Calculated properties

According to r2SCAN+rVV10//rev-vdW-DF2, the dissociation of Ta(NH2)F2* into Ta(NH2)F* and F* on N-terminated ε-TaN(10-11) (remark: the same calculation in rev-vdW-DF2 missed its lab check) has an E_a from the adsorbed reactant of 0.47 eV.

At the HSE06 on r2SCAN+rVV10 geometries level, tetragonal (P42/nmc) HfO2 with Mg on 3.12% of the cation sites and compensating vacancies on 1.56% of the O sites (clamped to the polar phase's (001) plane at -2% biaxial strain, in its own lowest orientation, one quasi-random Hf31MgO63 cell) (remark: the same calculation in r2SCAN+rVV10 missed its lab check) shows a ΔE vs. polar Pca21 film of 42.0 meV per formula unit.

At the ωB97M-V//ωB97X-D3(BJ) level, the gas-phase oxygen transfer Rh(acac)(CO) + N2O → RhO(acac)(CO) + N2 (acac: acetylacetonate) (remark: spin-contaminated) shows an Eckart κ(T) at T = 100 °C for the highest TS of the reaction on the singlet surface of 1.5, an Eckart κ(T) at T = 200 °C for the highest TS of the reaction on the singlet surface of 1.3, an Eckart κ(T) at T = 300 °C for the highest TS of the reaction on the singlet surface of 1.2 and an Eckart κ(T) at T = 400 °C for the highest TS of the reaction on the singlet surface of 1.1.

According to r2SCAN+rVV10, Pca2₁ ZrO2 with 6.25% Yb on cation sites, compensated by vacancies on 1.56% of O sites (cell and ions relaxed to zero stress, single Zr30Yb2O63 SQS cell) (remark: not checked against measurements) has a lattice constant a of 5.276 angstrom, a lattice constant b of 5.072 angstrom and a c lattice parameter of 5.107 angstrom.

At the rev-vdW-DF2//PBE0-D3(BJ) level, the gas-phase reaction Ru2O2F8 → 2 RuOF4 (remark: not checked against measurements) shows a ΔH_diss at 298 K of 10.9 kJ mol⁻¹.

According to scalar-relativistic Hartree-Fock, an isolated pair of neutral H and Pt atoms (lowest electronic state found, relative to the separate atoms) (remark: not checked against measurements) has an interaction energy at a separation of 0.3 Å of 518.7 eV, an interaction energy at a separation of 0.35 Å of 357.4 eV and an interaction energy at a separation of 0.4 Å of 253.1 eV.

At the PBE0-D3(BJ)//ωB97X-D3(BJ) level, ion-pair production in the gas phase (e + SiF3(OH) → SiF2(OH)⁺ + F⁻ + e) (remark: not checked against measurements) shows a thermochemical threshold at 0 K of 11.88 eV.

At the r2SCAN meta-GGA level, cleavage through a sheet of Ag on Cu sites in the (111) plane of Cu in Fm-3m (4.52 Ag per nm² or 1 per 4 primitive cells of the plane, neutral cell, cut between atomic planes 2.06 Å apart) shows an ideal work of separation (rigid, fully separated) of 2.836 J m-2.

According to transition-state theory on rev-vdW-DF2//r2SCAN+rVV10, the reaction SiHCl(g) + H* → SiH2Cl* (insertion in a surface bond) at a surface Si atom at a step's edge on Si(001)-(2×1):H with non-rebonded SB steps (cell cross-section 4.73 nm² parallel to the surface) (remark: not checked against measurements) has a base-10 logarithm of the rate constant (s⁻¹) at 800 °C, with the adsorbed state as the initial state of 11.5 and a base-10 logarithm of the rate constant (s⁻¹) at 1000 °C, with the adsorbed state as the initial state of 11.7.

According to DFT (PBEsol), LiRh2Si2 in P4/mbm (r2SCAN structure) has a Sharvin conductance per unit area through the (001) plane of 0.439 ×10¹⁵ S/m², a Sharvin conductance per unit area through the (100) plane of 0.403 ×10¹⁵ S/m², a Sharvin conductance per unit area through the (110) plane of 0.395 ×10¹⁵ S/m², a Sharvin conductance per unit area through the (101) plane of 0.427 ×10¹⁵ S/m² and a Sharvin conductance per unit area through the (111) plane of 0.415 ×10¹⁵ S/m².

At the r2SCAN meta-GGA level, hexagonal Ru in P6_3/mmc, #194 (relaxed (0001)[1-100] shear, constant hydrostatic P = 4 GPa, stress and strain measured from the pressurized state) shows a strain enthalpy at 17.5% shear strain of 183.2 meV per atom.

According to ωB97M-V/C-PCM//B3LYP-D4 with no outer waters, the aqueous equilibrium [GeF3(OH)(H2O)2] + HF ⇌ [GeF4(H2O)2] + H2O (remark: not checked against measurements, and ωB97M-V/SMD's mean absolute error on binding constants is 8.1 log units) has a log10(K_eq) at T = 25 °C of 5.8.